Computed values

a free-standing HfO2 slab (parent phase: polar orthorhombic Pca21, orientation: (001), cation layers: 2) (c is the polar axis, 2 O per 26 Å² exchanged for F on each surface (2 F per O), faces assigned from the as-cleaved polarization) was studied in one-shot HSE06 on r2SCAN+rVV10 orbitals and geometries (remark: not checked against measurements; the film left that phase as it relaxed, and what it became depends on the search; the k-mesh can miss a band edge), where its ionization energy (IE) of the surface toward which the polarization points equals 8.61 eV, its ionization potential (IP) of the negative polar face equals 8.60 eV, its electron affinity of the positive polar surface equals 2.00 eV, its electron affinity χ of the negatively poled surface equals 2.00 eV and its theoretical band gap (counting any surface states) equals 6.60 eV.

Within r2SCAN+rVV10, a free-standing Hf0.5Zr0.5O2 slab (parent phase: polar orthorhombic Pca21, orientation: (110), cation layers: 8) (unpassivated surfaces, -3% equibiaxial strain, polar direction c, Hf and Zr ordered in alternate layers) (remark: the same calculation in HSE06 missed its lab check; it may have no barrier to the lower form; only metastable; the k-mesh can miss a band edge) is found to have an IE from the bulk valence band edge (two-face mean) of 6.14 eV.

Within HSE06 on r2SCAN+rVV10 geometries, a free-standing (010) film of 8 cation layers cut from monoclinic (P21/c) ZrO2 (bare) (remark: not checked against measurements; the k-mesh can miss a band edge) is found to have an ionisation energy (mean of both faces) of 8.85 eV, an EA (average of both surfaces) of 3.82 eV and a theoretical band gap (counting any surface states) of 5.04 eV.

Within one-shot HSE06 on r2SCAN+rVV10 orbitals and geometries, a free-standing brookite TiO2(100) slab with 6 cation layers (planes indexed in a 9.2 × 5.4 × 5.1 Å lattice, strained by +2% along both in-plane axes, bare surfaces) (remark: this method missed its lab check; the k-mesh can miss a band edge) is found to have an IE from the bulk valence band edge (two-face mean) of 8.72 eV.

Within r2SCAN+rVV10, free-standing wz-ZnO(10-10) (bulk space group P6_3mc, thickness of 5 cation layers) (before adsorption) (remark: the same calculation in HSE06 missed its lab check; the k-mesh can miss a band edge) is found to have an IE from the bulk valence band edge (two-face mean) of 6.26 eV.